Simulation summary

a free-standing (100) film of 6 cation layers cut from polar orthorhombic (Pca21) Hf0.5Zr0.5O2, polar axis c, Hf and Zr in alternate planes, with 2 H2O taken up on each face per 26 Å² cell
functional: r2SCAN+rVV10
remark: not checked against measurements; sensitive to the arrangement of H; the k-mesh can miss a band edge
Eea relative to the bulk conduction-band edge (positively polarised face): 1.60 eV
electron affinity χ of the negatively poled surface, referenced to the bulk conduction band minimum: 1.51 eV

amorphous InGaO_x (In/Ga = 1/1), O atom (bonded to 4 In at 2.19 to 2.38 Å), defect-free, melt-quenched sample 3
functional: r2SCAN with semicore states
remark: such values missed their lab check; a learned potential made the glass
¹⁷O quadrupolar coupling constant C_Q: -1.43 MHz

amorphous indium gallium zinc oxide with an atomic ratio of In:Ga:Zn = 4:1:1, O atom (bonded to 3 In; 3.81 Å from the defect) at an O vacancy holding one H (charge +1; as H on metal; the missing O was bonded to 4 In; nearest metals In at 2.0 Å, In at 2.1 Å, In at 2.2 Å, In at 2.8 Å and In at 3.7 Å)
functional: r²SCAN
remark: such values missed their lab check; a learned potential made the glass
¹⁷O quadrupolar coupling constant C_Q: 4.76 MHz
EFG asymmetry parameter η: 0.53

hydroxylated wurtzite ZnO(0001), with 5.6 bridging OH per nm², F atom (in F5W; bonded to W, and to Zn of the surface) of the adsorbed product of the step O-H* + WF6 → O-WF5* + HF, coverage 0.92 per nm²
functional: HSE06 ΔSCF on r2SCAN+rVV10 geometries
remark: not checked against measurements; the slab has an unscreened polarization field; the product may have lower forms
F 1s XPS chemical shift referenced to the F atom bonded to W in the free WF₆ molecule: -5.86 eV

monoclinic P21/c Hf₀.₅Zr₀.₅O₂ with 6.25% cation-site Ga doping and 1.56% of O sites vacant for charge compensation, εxx = εyy = -1% referred to the polar phase's (001) plane, this phase's own lowest-energy orientation, one SQS realization, Hf₁₅Zr₁₅Ga₂O₆₃
functional: r2SCAN+rVV10
density: 7.951 g/cm^3
effective frequency of the polar lattice vibrations: 349 cm^-1

c-silicon, Sc in an interstitial position (Scᵢ), total magnetic moment 2 μB for q = +1 and 3 μB for q = 0
functional: HSE
remark: the spin is unsure; such energies were too low in their lab check
photon energy of vertical emission on electron capture at charge +1, if radiative: 0.16 eV
vertical optical transition energy for electron ionization at q = 0: 0.27 eV
vertical photoluminescence energy for hole capture at charge 0: 0.87 eV
E_opt (vertical), hole photoionization to the valence band from charge +1: 0.98 eV

amorphous InGaO_x (In/Ga = 1/5), In atom (neighbours O at 2.06, 2.08, 2.09, 2.12 and 2.17 Å; nearest metal Ga at 3.13 Å; 4.52 Å from the defect) at an O vacancy (charge +1; the missing O was bonded to 3 Ga; nearest metals Ga at 1.7 Å, Ga at 2.7 Å, Ga at 2.7 Å, Ga at 3.2 Å and Ga at 3.3 Å)
functional: HSE06 on r2SCAN geometries
remark: not checked against measurements; a learned potential made the glass; this method's Ga and In couplings were 30 to 70% too small in two measured radicals; the isotropic part lacks core polarization; this form is never the stable one in HSE06
¹¹⁵In Fermi contact hyperfine coupling: 215 MHz
weakest principal hyperfine coupling to the indium-115 nucleus: 210 MHz
¹¹⁵In A-tensor principal value (middle by absolute value): 210 MHz
¹¹⁵In HFCC (largest-magnitude principal component): 226 MHz

amorphous indium gallium zinc oxide with an atomic ratio of In:Ga:Zn = 1:4:1, Ga atom (neighbours O at 1.81, 1.83 and 1.88 Å; nearest metal Zn at 2.96 Å; 2.09 Å from the defect) with the most spin in its sphere at interstitial H (charge 0; as a hydroxyl; nearest metals Ga at 2.1 Å, Ga at 2.4 Å, Zn at 2.4 Å, Ga at 2.6 Å and Ga at 3.3 Å)
functional: r²SCAN
remark: a learned potential made the glass; it may ionize in a larger cell; this form is never the stable one in HSE06
s-like net spin within the atom's PAW radius: 0.105 electrons
p-orbital spin population in the atom's PAW sphere: 0.109 electrons
d-orbital spin population in the atom's PAW sphere: 0.013 electrons

α-quartz SiO2 (P3221), Fe on Si's site, charge 0, spin 2, about C2 symmetry, nucleus: Fe with 4 O at 1.74 to 1.76 Å, part of the defect and with the most spin
functional: PBEsol on HSE06 geometries
remark: transition-metal guests' couplings missed their lab check; the orbital term is left out, and may be large
isotropic component of the ⁵⁷Fe A tensor: -12.5 MHz
b(⁵⁷Fe) in A∥ = a + 2b: 3.25 MHz

gas-phase reaction GaCl2(O2CH) → GaCl2 + O2CH
functional: a collision-limit estimate on PBE0-D3(BJ)
remark: not checked against measurements
maximum possible log10 k∞ at 200 °C, k∞ in s⁻¹: -26.1
maximum possible log10 k∞ at 300 °C, k∞ in s⁻¹: -18.1
maximum possible log10 k∞ at 400 °C, k∞ in s⁻¹: -12.5

H-covered Ge(001)-2×1, reaction SiH2Cl2(g) + H* → SiH2Cl* + HCl(g) (exchange with a surface group; the two bonds swap partners) at a surface Ge atom, 2.56 nm² cell
functional: transition-state theory on r2SCAN+rVV10
remark: not checked against measurements
log10 of the gas-surface reaction rate in s⁻¹ per free site at a reactant gas pressure of 1 Torr and 300 °C: -10.2
log10 of the gas-surface reaction rate in s⁻¹ per free site at a reactant gas pressure of 1 Torr and 400 °C: -8.3
log10 of the gas-surface reaction rate in s⁻¹ per free site at a reactant gas pressure of 1 Torr and 500 °C: -6.9
log10 of the rate constant in s⁻¹ from the adsorbed state at 300 °C: -1.3
log10 of the rate constant in s⁻¹ from the adsorbed state at 400 °C: 0.8
log10 of the rate constant in s⁻¹ from the adsorbed state at 500 °C: 2.4

production of CF₃⁻ plus ZnH by dissociative attachment of a free electron to vapor-phase ZnH(CF₃)
functional: ωB97M-V//ωB97X-D3(BJ)
remark: not checked against measurements
thermodynamic threshold (T = 0 K): 1.38 eV

polar orthorhombic (Pca21) ZrO₂ with Sn on 18.8% of the cation sites, zero pressure, one Zr₂₆Sn₆O₆₄ SQS
functional: r²SCAN
remark: not checked against measurements
orientationally averaged ε∞: 4.89

isolated neutral Cd–W atom pair, lowest electronic state found, classical scattering, repulsive part of the potential, vs. center-of-mass energy
functional: scalar-relativistic r2SCAN
remark: not checked against measurements
diffusion cross section at 100 eV: 5.38 Å²
diffusion cross section at 300 eV: 3.46 Å²
diffusion cross section at 1000 eV: 2.02 Å²
diffusion cross section at 3000 eV: 1.14 Å²

gas-phase reaction [NbF5]2 → 2 NbF5
functional: a collision-limit estimate on ωB97M(2)//PBE0-D3(BJ)
remark: not checked against measurements
maximum possible log10 k∞ at 200 °C, k∞ in s⁻¹: 7.7
maximum possible log10 k∞ at 300 °C, k∞ in s⁻¹: 9.6
maximum possible log10 k∞ at 400 °C, k∞ in s⁻¹: 10.9

reaction [Ru(C₃H₄N₂)(H₂O)₅]³⁺ ⇌ [Ru(C₃H₄N₂)(OH)(H₂O)₄]²⁺ + H⁺ in aqueous solution, ligand, in any protonation state: pyrazole
functional: ωB97M-V/C-PCM//B3LYP-D4 with no outer waters and a literature proton hydration energy
remark: the same calculation in ωB97M-V/SMD missed its lab check
negative base-10 logarithm of the acid dissociation constant at 25 °C: -12.7